* ZrAuGa (P63/mmc): GGA-PBEsol elastic constant C33 156.6 GPa, elastic constant C44 55.11 GPa, Poisson's ratio (Hill average) 0.305, longitudinal speed of sound in a polycrystal 4.476 km/s, transverse speed of sound in a polycrystal 2.369 km/s, elastic Debye temperature 302.5 K
* MoPt2 (I4/mmm): r²SCAN elastic constant C33 422.7 GPa, elastic constant C44 109.3 GPa, Poisson's ratio (Hill average) 0.310, longitudinal speed of sound in a polycrystal 4.925 km/s, transverse speed of sound in a polycrystal 2.586 km/s, elastic Debye temperature 347.5 K
* Ti3MoCu2 (P4/mmm): GGA-PBEsol elastic constant C33 174.3 GPa, elastic constant C44 50.56 GPa, Poisson's ratio (Hill average) 0.367, longitudinal speed of sound in a polycrystal 5.481 km/s, transverse speed of sound in a polycrystal 2.511 km/s, elastic Debye temperature 345.8 K
* TaNbB4 (P6/mmm), superlattice with 2/2 periodicity: BEEF-vdW elastic constant C33 433.9 GPa, elastic constant C44 217.6 GPa, Poisson's ratio (Hill average) 0.223, longitudinal speed of sound in a polycrystal 7.729 km/s, transverse speed of sound in a polycrystal 4.618 km/s, elastic Debye temperature 724.8 K